When the (10-10) surface of TaWGe (P-62m) (12.2 Å film) is calculated with DFT-r2SCAN, the E_vac − E_F is 4.60 eV.
When a thin (110)-oriented layer of AuSc (thickness: approx. 14 Å) is calculated with DFT-r2SCAN, the E_vac − E_F is 3.71 eV.
We ran DFT (LDA) on an IrRh3(111) slab (No. 221) (film 10.9 angstroms in thickness) and found that its E_vac − E_F is 5.64 eV.
We ran DFT-r2SCAN on an IrLaNi2(11-20) slab (No. 160) (film 4.2 angstroms in thickness) and found that its E_vac − E_F is 4.03 eV.
When a thin (100)-oriented layer of CaO3V (~8 Å thick, outermost O replaced by S) is calculated with DFT-r2SCAN (remark: doubtful), the E_vac − E_F is 5.07 eV.
When a NbSi4Ti(001) slab (No. 12) (film 7.2 angstroms in thickness) is calculated with DFT-r2SCAN, the E_vac − E_F is 4.41 eV.
We ran DFT-PBEsol on an AsAuO3(100) slab (No. 12) (film 9.7 angstroms in thickness) and found that its E_vac − E_F is 5.70 eV.
We ran DFT-PBEsol on an ordered In0.8Ga0.2Te0.6Se0.4(010) slab (No. 160) (film 6.3 angstroms in thickness) and found that its E_vac − E_F is 4.36 eV.
We ran DFT-PBEsol on a thin (11-20)-oriented layer of FeO2Pt (roughly 8 angstroms thick, using the ordered phase's crystallographic axes) and found that its E_vac − E_F is 4.62 eV.
When an AgPdZr(110) slab (No. 107) (film 4.9 angstroms in thickness) is calculated with r2SCAN+SOC, the E_vac − E_F is 4.10 eV.
When a N4V3W3(110) slab (No. 99) (film 4.1 angstroms in thickness) is calculated with MS-B86bl, the E_vac − E_F is 3.44 eV.
We ran TM on a Cr4Fe(100) slab (No. 12) (film 11.5 angstroms in thickness) and found that its E_vac − E_F is 4.37 eV.
When the (001) surface of Rh5In6 (Immm) (13.6 Å film) is calculated with HSEsol, the E_vac − E_F is 4.57 eV.
We ran DFT-PBEsol on a NiPt(001) slab (No. 141) (film 3.8 angstroms in thickness) and found that its E_vac − E_F is 5.56 eV.
When the (10-10) surface of NiAs-type CoS (P63/mmc) (5.7 Å film) is calculated with DFT-r2SCAN, the E_vac − E_F is 5.37 eV. In experiments on CoS (P63/mmc), the work function is 4.21 eV (powder, UPS).
We ran DFT (LDA) on a sheet of HfZrSeTe3 (Cm) (2 layers) (remark: doubtful) and found that its E_vac − E_F is 5.10 eV.